Calculated properties

| Compound | System | Functional | Remark | Net spin on the atom (in its Voronoi cell) [electrons] |
|---|---|---|---|---|
| m-HfO₂ | C-Zr pair (C_O–Zr_Hf), charge +3, spin 1/2, on the O site with 3 Hf at a mean 2.08 Å, about C1 symmetry, nucleus: Hf with 6 O at 2.03 to 2.28 Å and 1 C at 2.45 Å, 2.45 Å from the atom with the most spin | PBEsol on HSE06 geometries | - | 0.055 |
| 4H-SiC | interstitial Au atom (Auᵢ), 4H polytype, charge 0, spin 1/2, about C1 symmetry, nucleus: Au with 3 C at 1.98 to 2.41 Å and 4 Si at 2.15 to 2.58 Å, part of the defect, 2.15 Å from the atom with the most spin | PBEsol on HSE06 geometries | this charge is never the stable one | 0.007 |